Within r²SCAN on HSE06 geometries, germanium on the nitrogen site (GeN) in beta-Si3N4 (space group P6_3/m, No. 176) (charge +2, spin 1/2, on the N site with 3 Si at a mean 1.73 Å, about C1 symmetry, nucleus: N with 3 Si at 1.71 to 1.74 Å, 2.95 Å from the atom with the most spin) (remark: this charge is never the stable one; in a test radical the isotropic part was over 25% off the all-electron value) is found to have an isotropic hyperfine parameter A_iso of ¹⁴N of 14.6 MHz and an axial part b of the ¹⁴N hyperfine interaction (A∥ = a_iso + 2b) of 4.35 MHz.
Within r2SCAN, Te segregated at the Σ5 (310)[001] symmetric tilt grain boundary in fcc Cu (one solute atom per 0.81 nm²) (remark: only its sign was checked against measurements) is found to have a Rice-Wang embrittlement energy per solute atom, signed negative for embrittlers and positive for cohesion enhancers, solute not redistributed after cleavage of -1.74 eV and a ΔW_sep per unit area, no solute redistribution after cleavage of -0.34 J/m^2.
Within PBEsol on r²SCAN geometries, dissolved Sn in CoSi2 (space group Fm-3m) (rich limits set by the pure elements or spontaneous vacancies, ignoring other compounds) (remark: the same calculation in r2SCAN missed its lab check; this route is in doubt) is found to have an activation energy for Si-vacancy-mediated diffusion at equilibrium under Co-rich conditions, referenced to the most stable site of 2.73 eV and an equilibrium activation energy for diffusion by the Si vacancy mechanism, relative to its most stable site (Si-rich limit) of 3.60 eV.
dissociative ionization of gas-phase Si(GeH3)Cl3 by electron impact to give Si(GeH3)Cl2⁺ + Cl + 2e⁻ was studied in PBE0-D3(BJ)//ωB97X-D3(BJ) (remark: not checked against measurements), where its thermochemical threshold E_th(0 K) equals 11.79 eV.